With r²SCAN+DMFT at 600 K with a fixed double counting, paramagnetic, we obtain for orthorhombic MnNiGe in Pnma, #62 (double counting: fixed, kelvin: 600) a charge gap of the paramagnetic DMFT solution of 0.0 eV, a DMFT long-time local moment along one axis in the paramagnetic state, maximum over sites of 3.08 μ_B and a largest unscreened (instantaneous) local moment along one axis within DMFT of 3.35 μ_B.
With r²SCAN+U, we obtain for CuFeRh2O5 in Cmc2_1, #36 a crystal density of 6.65 g/cm3 and an energy above the convex hull of competing phases of 54 meV/atom.
Calculations on KP3I4 in P21/c with r²SCAN+rVV10 yield a G of 5 GPa and a tensile modulus of 13 GPa.
Calculations on Hf4VC3As2(10-11) in P-3m1, #164 with DFT (PBEsol) yield a surface energy σ of 2.11 J m-2.
With DFT (r2SCAN), we obtain for LaAuRuO4 in Pmc2_1, #26 a maximum on-site magnetic moment of 0.87 μ_B, a net magnetization of 0.00 T and a lowest energy among non-FM spin configurations, referenced to FM of -191 meV per magnetic atom.
With DFT (r2SCAN), we obtain for MgHfAl in P3, #143 (remark: the magnetic order is undecided) a net magnetic moment μ of 0.01 Bohr magnetons per atom.
Calculations on Er2Al3N5 in Cmc2_1, #36 with DFT (r2SCAN) (remark: 4f levels left out) yield a calculated direct band gap of 2.24 eV.
With DFT (r2SCAN), we obtain for Eu3Cu2Se4 in Pnnm, #58 a calculated direct band gap of 0.11 eV.